Dissolved Li in NiSi [Pnma] (rich limits set by the pure elements or spontaneous vacancies, ignoring other compounds) was studied in optB86b-vdW on r²SCAN geometries (remark: the same calculation in r2SCAN missed its lab check), where its equilibrium activation energy of diffusion by Si vacancies, from its most stable site (Ni-rich) equals 2.02 eV and its equilibrium activation energy of diffusion by Si vacancies, from its most stable site (Si-rich) equals 3.00 eV.
Within RPBE on r²SCAN geometries, solute Au atoms in Si2 Ti1 [#70] (chemical potentials bounded by the elemental phases or spontaneous vacancy formation, competing compounds not considered) (remark: the same calculation in r2SCAN missed its lab check) is found to have an equilibrium activation energy of diffusion by Si vacancies, from its most stable site (Ti-rich) of 1.97 eV and an equilibrium activation energy of diffusion by Si vacancies, from its most stable site (Si-rich) of 2.97 eV.
Solute Li atoms in Co1 Si2 [#225] (chemical potentials bounded by the elemental phases or spontaneous vacancy formation, competing compounds not considered) was studied in DFT (r2SCAN) (remark: this method missed its lab check; this route is in doubt), where its equilibrium activation energy of diffusion by Si vacancies, from its most stable site (Co-rich) equals 4.41 eV and its equilibrium activation energy of diffusion by Si vacancies, from its most stable site (Si-rich) equals 5.64 eV.
Dissolved Li in TaSi2 [P6222] (rich limits set by the pure elements or spontaneous vacancies, ignoring other compounds) was studied in optB86b-vdW on r²SCAN geometries (remark: the same calculation in r2SCAN missed its lab check; this route is in doubt), where its equilibrium activation energy of diffusion by Si vacancies, from its most stable site (Ta-rich) equals 2.00 eV and its equilibrium activation energy of diffusion by Si vacancies, from its most stable site (Si-rich) equals 2.82 eV.
Within RPBE on r²SCAN geometries, solute La atoms in Si2 W1 [#139] (chemical potentials bounded by the elemental phases or spontaneous vacancy formation, competing compounds not considered) (remark: the same calculation in r2SCAN missed its lab check; may not be converged with the cell's size; this route is in doubt) is found to have an equilibrium activation energy of diffusion by Si vacancies, from its most stable site (W-rich) of 0.91 eV and an equilibrium activation energy of diffusion by Si vacancies, from its most stable site (Si-rich) of 2.17 eV.